Computed values

P21/c ZrO$_2$ with 6.25% of the cations replaced by Ce, epitaxially strained to the (001) plane of the polar phase at -1% biaxial strain, in its own lowest-energy orientation, single Zr$_{30}$Ce$_2$O$_{64}$ SQS
functional: r²SCAN+rVV10
remark: not checked against measurements
mean static permittivity (at fixed strain): 20.1
static permittivity normal to the film (at fixed strain, with its long axis along the film's normal and its twofold axis in the film's plane): 17.1
mean optical permittivity: 5.03
lowest principal static permittivity (at fixed strain): 16.8
middle principal static permittivity (at fixed strain): 21.2
highest principal static permittivity (at fixed strain): 22.3

Gd-substituted polar orthorhombic ZrO$_2$ with Gd on 6.25% of cation sites and 1.56% of the O sites vacant to compensate it, (001) film, -2% biaxial strain, one Zr$_{30}$Gd$_2$O$_{63}$ SQS
functional: DFT (LDA)
remark: not checked against measurements; the polar phase is strongly distorted
mean static permittivity (at fixed strain): 42.1
static permittivity normal to the film (at fixed strain): 75.4
mean optical permittivity: 5.43
static permittivity along the long axis a (at fixed strain): 22.0
static permittivity along b (at fixed strain): 28.9
static permittivity along the polar axis c (at fixed strain): 75.4

perovskite BaSnO3, (111) film at -2% biaxial strain, space group C2/c, pseudocubic axes a ≤ b ≤ c, single domain at 0 K and fixed strain
functional: DFT (PBEsol)
remark: not checked against measurements; its symmetry isn't settled
mean static permittivity: 19.1
static permittivity normal to the film: 20.3
static permittivity along a: 19.2
static permittivity along b: 19.2
static permittivity along c: 19.0

perovskite SrSnO3, (110) film at 0% biaxial strain, space group Pnma, pseudocubic axes a ≤ b, single domain at 0 K and fixed strain
functional: r²SCAN+rVV10 with PBEsol's Born charges and ε∞
remark: not checked against measurements; functionals give different space groups
mean static permittivity: 16.0
static permittivity normal to the film: 16.1
static permittivity along a: 16.3
static permittivity along b: 15.9
static permittivity along c: 15.8

Ba-doped monoclinic Hf$_{0.5}$Zr$_{0.5}$O$_2$ (P21/c) with Ba on 3.12% of cation sites and charge-compensating vacancies on 1.56% of O sites, epitaxially strained to the (111) plane of the polar phase at +1% biaxial strain, in its own lowest-energy orientation, single Zr$_{16}$Hf$_{15}$BaO$_{63}$ SQS
functional: DFT (r2SCAN)
remark: not checked against measurements
mean static permittivity (at fixed strain): 20.4
static permittivity normal to the film (at fixed strain, with its long axis at about 55° to the film's normal, its twofold axis at about 55° to the film's normal and the normal within its obtuse angle): 22.1
mean optical permittivity: 4.85
lowest principal static permittivity (at fixed strain): 17.5
middle principal static permittivity (at fixed strain): 21.3
highest principal static permittivity (at fixed strain): 22.3

6.25 cat.% Al + 6.25 cat.% Y co-doped tetragonal Hf$_{0.5}$Zr$_{0.5}$O$_2$ (P42/nmc) with compensating O vacancies on 3.12% of O sites, cell and ions relaxed to zero stress, single Hf$_{14}$Zr$_{14}$Al$_2$Y$_2$O$_{62}$ SQS cell
functional: DFT (LDA)
remark: the same calculation in r2SCAN+rVV10 missed its lab check; the tetragonal cell is distorted, and is tetragonal only on average
mean static permittivity (at fixed strain): 26.7
lowest principal static permittivity (at fixed strain): 24.2
middle principal static permittivity (at fixed strain): 26.2
highest principal static permittivity (at fixed strain): 29.6

Sc-doped monoclinic Hf$_{0.5}$Zr$_{0.5}$O$_2$ (P21/c) with Sc on 6.25% of cation sites and charge-compensating vacancies on 1.56% of O sites, cell and ions relaxed to zero stress, single Hf$_{15}$Zr$_{15}$Sc$_2$O$_{63}$ SQS cell
functional: DFT (PBEsol)
mean static permittivity (at fixed strain): 19.1
lowest principal static permittivity (at fixed strain): 16.1
middle principal static permittivity (at fixed strain): 19.9
highest principal static permittivity (at fixed strain): 21.5

Sr-doped monoclinic Hf$_{0.5}$Zr$_{0.5}$O$_2$ (P21/c) with Sr on 3.12% of cation sites and charge-compensating vacancies on 1.56% of O sites, epitaxially strained to the (111) plane of the polar phase at +3% biaxial strain, in its own lowest-energy orientation, single Zr$_{16}$Hf$_{15}$SrO$_{63}$ SQS
functional: DFT (LDA)
remark: not checked against measurements
mean static permittivity (at fixed strain): 19.7
static permittivity normal to the film (at fixed strain, with its long axis at about 55° to the film's normal, its twofold axis at about 55° to the film's normal and the normal within its obtuse angle): 20.1
mean optical permittivity: 5.22
lowest principal static permittivity (at fixed strain): 16.3
middle principal static permittivity (at fixed strain): 20.8
highest principal static permittivity (at fixed strain): 22.0